Simulation summary

Crystal; Case; Method; Remark; Isotropic component of the aluminum-27 hyperfine interaction [MHz]; ²⁷Al anisotropic hyperfine constant b (A∥ = a + 2b) [MHz]
AlN; Zr–Ga complex (Zr_Al–Ga_Al), charge 0, spin 1/2, about Cs symmetry, nucleus: Al with 4 N at 1.87 to 1.93 Å, 2.93 Å from the atom with the most spin, mean of 2 alike; PBEsol on HSE06 geometries; the isotropic part lacks core polarization; 7.38; -0.75
alpha-Al2O3; Zr–Zn complex (Zr_Al–Zn_Al), charge -1, spin 1/2, about C1 symmetry, nucleus: Al with 6 O at 1.85 to 2.01 Å, 3.52 Å from the atom with the most spin; DD-PBE0 on HSE06 geometries; the isotropic part lacks core polarization; 22.2; 1.31